Simulation summary

AgFeO4 (P-1) / r2SCAN+U / average Bader volume per Ag atom: 14.8 Å³ / average Bader volume per Fe atom: 7.4 Å³ / average Bader volume per O atom: 12.2 Å³
Ba₃OS₂ (C2/c, no. 15) / r2SCAN+rVV10 / average Bader volume per Ba atom: 28.1 Å³ / average Bader volume per O atom: 18.3 Å³ / average Bader volume per S atom: 39.2 Å³
Ba₃BiO₆ (R3̄, no. 148) / r2SCAN / average Bader volume per Ba atom: 24.8 Å³ / average Bader volume per Bi atom: 12.4 Å³ / average Bader volume per O atom: 16.3 Å³
Ba₃CaCuSi₆O₁₇ (Ama2, no. 40) / r2SCAN+U / average Bader volume per Ba atom: 25.1 Å³ / average Bader volume per Ca atom: 12.0 Å³ / average Bader volume per Cu atom: 12.7 Å³ / average Bader volume per Si atom: 2.8 Å³ / average Bader volume per O atom: 17.1 Å³
K₆BaCl₈ (Fm3̄m, no. 225) / r2SCAN+rVV10 / average Bader volume per K atom: 21.7 Å³ / average Bader volume per Ba atom: 26.5 Å³ / average Bader volume per Cl atom: 39.2 Å³
C32H24N2O2 (C2) / r2SCAN+rVV10 / average Bader volume per C atom: 10.6 Å³ / average Bader volume per H atom: 6.7 Å³ / average Bader volume per O atom: 18.7 Å³ / average Bader volume per N atom: 10.4 Å³
HfTi₄Os (C2/m, no. 12) / r2SCAN / average Bader volume per Hf atom: 18.1 Å³ / average Bader volume per Ti atom: 13.7 Å³ / average Bader volume per Os atom: 29.7 Å³
Hf3Co2IrGa3 (P-62m) / r2SCAN / average Bader volume per Hf atom: 13.7 Å³ / average Bader volume per Co atom: 17.0 Å³ / average Bader volume per Ir atom: 21.2 Å³ / average Bader volume per Ga atom: 15.0 Å³
ScTi₂Cu₆ (R3̄m, no. 166) / r2SCAN / average Bader volume per Sc atom: 10.4 Å³ / average Bader volume per Ti atom: 11.0 Å³ / average Bader volume per Cu atom: 15.1 Å³
Pr₂Zn₁₇ (R3̄m, no. 166) / r2SCAN / average Bader volume per Pr atom: 21.0 Å³ / average Bader volume per Zn atom: 15.4 Å³
NbCo₄Al₅ (P4/mmm, no. 123) / r2SCAN / average Bader volume per Nb atom: 18.0 Å³ / average Bader volume per Co atom: 18.4 Å³ / average Bader volume per Al atom: 6.5 Å³
Sc2Mg2Hf3 (Cmmm) / r2SCAN / average Bader volume per Sc atom: 16.2 Å³ / average Bader volume per Mg atom: 27.8 Å³ / average Bader volume per Hf atom: 25.7 Å³
AsTeS3 (P21/c) / r2SCAN+rVV10 / average Bader volume per As atom: 21.5 Å³ / average Bader volume per Te atom: 25.1 Å³ / average Bader volume per S atom: 28.0 Å³
ZrTiZnN (Cmcm, no. 63) / r2SCAN / average Bader volume per Zr atom: 14.6 Å³ / average Bader volume per Ti atom: 10.5 Å³ / average Bader volume per Zn atom: 18.9 Å³ / average Bader volume per N atom: 11.8 Å³
C₉H₁₃N₅O₃ (P1̄, no. 2) / r2SCAN+rVV10 / average Bader volume per C atom: 7.3 Å³ / average Bader volume per H atom: 5.3 Å³ / average Bader volume per O atom: 17.2 Å³ / average Bader volume per N atom: 13.5 Å³
SrMgP₂O₇ (P2₁/c, no. 14) / r2SCAN / average Bader volume per Sr atom: 16.9 Å³ / average Bader volume per Mg atom: 5.0 Å³ / average Bader volume per P atom: 2.7 Å³ / average Bader volume per O atom: 16.0 Å³